Compound & Symmetry & Functional & Remark & Result \\
\hline
chalcopyrite BeGeP$_2$ & - & r2SCAN with spin–orbit coupling & The undoped crystal's own electrons and holes change the coefficient by 10 μV/K or more up to 10¹⁸ per cm³ at 900 K, and the second set's often at heavier doping and lower temperature too. Those values hang on the gap, and on giving electrons and holes the same relaxation time. r2SCAN usually makes a gap too narrow. HSE06 gives these bands a gap of 1.58 eV & undoped Seebeck coefficient with scattering by density of states (600 K) -278 μV/K; undoped Seebeck coefficient with scattering by density of states (900 K) -155 μV/K \\
AgBiSeS & P6$_3$mc & r2SCAN with spin–orbit coupling & The undoped crystal's own electrons and holes change the coefficient by 10 μV/K or more up to 10¹⁹ per cm³ at 600 K and up to 10²⁰ at 900 K, and the second set's often at heavier doping and lower temperature too. Those values, of which some even have their sign reversed, hang on the gap, and on giving electrons and holes the same relaxation time. r2SCAN usually makes a gap too narrow. HSE06 gives these bands a gap of 0.85 eV & undoped Seebeck coefficient with scattering by density of states (600 K) -458 μV/K; undoped Seebeck coefficient with scattering by density of states (900 K) -298 μV/K \\
Ag$_2$BeSnS$_4$ & I$\bar{4}$ & r2SCAN with spin–orbit coupling & - & undoped Seebeck coefficient with scattering by density of states (900 K) -735 μV/K \\
ordered Ba$_{0.5}$Sr$_{0.5}$BiO$_3$ & P2$_1$ & r2SCAN with spin–orbit coupling & The undoped crystal's own electrons and holes change the coefficient by 10 μV/K or more up to 10¹⁸ per cm³ at 600 K and up to 10¹⁹ at 900 K, and the second set's often at heavier doping and lower temperature too. Those values, of which some even have their sign reversed, hang on the gap, and on giving electrons and holes the same relaxation time. r2SCAN usually makes a gap too narrow. HSE06 gives these bands a gap of 1.00 eV & undoped Seebeck coefficient with scattering by density of states (600 K) -474 μV/K; undoped Seebeck coefficient with scattering by density of states (900 K) -318 μV/K \\
BaGe$_2$As$_2$ & P4$_2$mc & HSE06 with spin–orbit coupling & - & undoped Seebeck coefficient with scattering by density of states (600 K) 458 μV/K; undoped Seebeck coefficient with scattering by density of states (900 K) 329 μV/K \\
ZrSe$_2$ (zirconium diselenide) & P6$_3$mc & r2SCAN with spin–orbit coupling & The undoped crystal's own electrons and holes change the coefficient by 10 μV/K or more up to 10¹⁸ per cm³ at 600 K and up to 10¹⁹ at 900 K, and the second set's often at heavier doping and lower temperature too. Those values hang on the gap, and on giving electrons and holes the same relaxation time. r2SCAN usually makes a gap too narrow. HSE06 gives these bands a gap of 0.92 eV & undoped Seebeck coefficient with scattering by density of states (600 K) 426 μV/K; undoped Seebeck coefficient with scattering by density of states (900 K) 265 μV/K \\
LiMgAuSn & F-43m & HSE06 with spin–orbit coupling & - & undoped Seebeck coefficient with scattering by density of states (300 K) 4 μV/K; undoped Seebeck coefficient with scattering by density of states (600 K) 9 μV/K; undoped Seebeck coefficient with scattering by density of states (900 K) 15 μV/K \\
MoTe$_4$Br & P$\bar{1}$ & r2SCAN with spin–orbit coupling & The undoped crystal's own electrons and holes change the coefficient by 10 μV/K or more up to 10¹⁹ per cm³ at 900 K, and the second set's often at heavier doping and lower temperature too. Those values, of which some even have their sign reversed, hang on the gap, and on giving electrons and holes the same relaxation time. r2SCAN usually makes a gap too narrow. HSE06 gives these bands a gap of 1.29 eV & undoped Seebeck coefficient with scattering by density of states (600 K) -599 μV/K; undoped Seebeck coefficient with scattering by density of states (900 K) -392 μV/K \\
Cu2BeSnS4 & I-42m & HSE06 with spin–orbit coupling & - & undoped Seebeck coefficient with scattering by density of states (600 K) -920 μV/K; undoped Seebeck coefficient with scattering by density of states (900 K) -604 μV/K \\
LaBi$_3$S$_6$ & P2$_1$/m & HSE06 with spin–orbit coupling & - & undoped Seebeck coefficient with scattering by density of states (900 K) -516 μV/K \\
Y3O3S & R-3 & r2SCAN with spin–orbit coupling & The undoped crystal's own electrons and holes change the coefficient by 10 μV/K or more up to 10¹⁸ per cm³ at 600 K and up to 10¹⁹ at 900 K, and the second set's often at heavier doping and lower temperature too. Those values, of which some even have their sign reversed, hang on the gap, and on giving electrons and holes the same relaxation time. r2SCAN usually makes a gap too narrow. HSE06 gives these bands a gap of 1.39 eV & undoped Seebeck coefficient with scattering by density of states (600 K) -746 μV/K; undoped Seebeck coefficient with scattering by density of states (900 K) -498 μV/K \\
ErWC2 & Pnma & r2SCAN with spin–orbit coupling & The undoped crystal's own electrons and holes change the coefficient by 10 μV/K or more up to 10²¹ per cm³ at 300 K, up to 10²¹ at 600 K and up to 10²¹ at 900 K, and the second set's often at heavier doping and lower temperature too. Those values, of which some even have their sign reversed, hang on the overlap, and on giving electrons and holes the same relaxation time. r2SCAN can close a real gap & undoped Seebeck coefficient with scattering by density of states (300 K) 9 μV/K; undoped Seebeck coefficient with scattering by density of states (600 K) 13 μV/K; undoped Seebeck coefficient with scattering by density of states (900 K) 11 μV/K \\